{"formula": "baddeleyite (zirconia)", "case": "lanthanum–yttrium defect pair (La_Zr–Y_Zr), energetically preferred configuration in each charge state", "xc": "HSE06", "remark": "not checked against measurements", "lowest eigenvalue of the elastic dipole tensor in charge state 0 (positive for lattice expansion) [eV]": 20.6, "intermediate eigenvalue of the elastic dipole tensor in charge state 0 (positive for lattice expansion) [eV]": 26.2, "largest eigenvalue of the defect force-dipole tensor at charge 0 (positive when the defect expands the lattice) [eV]": 33.2}
{"formula": "4H-SiC", "sg": "P63mc", "case": "Ga on Si's site next to P on Si's site, in its lowest form at each charge", "xc": "DD-r2SCAN", "remark": "not checked against measurements", "lowest eigenvalue of the elastic dipole tensor in charge state 0 (positive for lattice expansion) [eV]": 1.8, "intermediate eigenvalue of the elastic dipole tensor in charge state 0 (positive for lattice expansion) [eV]": 2.4, "largest eigenvalue of the defect force-dipole tensor at charge 0 (positive when the defect expands the lattice) [eV]": 2.7}
{"formula": "wurtzite GaN", "sg": "P63mc", "case": "B on Ga's site next to interstitial Be, in its lowest form at each charge", "xc": "HSE06", "remark": "not checked against measurements", "lowest eigenvalue of the elastic dipole tensor in charge state 0 (positive for lattice expansion) [eV]": -6.2, "intermediate eigenvalue of the elastic dipole tensor in charge state 0 (positive for lattice expansion) [eV]": -6.0, "largest eigenvalue of the defect force-dipole tensor at charge 0 (positive when the defect expands the lattice) [eV]": 24.6}
{"formula": "bixbyite In2O3", "sg": "Ia-3", "case": "Hf on In's site next to N on O's site, in its lowest form at each charge", "xc": "r²SCAN", "remark": "not checked against measurements", "lowest eigenvalue of the elastic dipole tensor in charge state 0 (positive for lattice expansion) [eV]": -0.3, "intermediate eigenvalue of the elastic dipole tensor in charge state 0 (positive for lattice expansion) [eV]": 0.1, "largest eigenvalue of the defect force-dipole tensor at charge 0 (positive when the defect expands the lattice) [eV]": 1.2}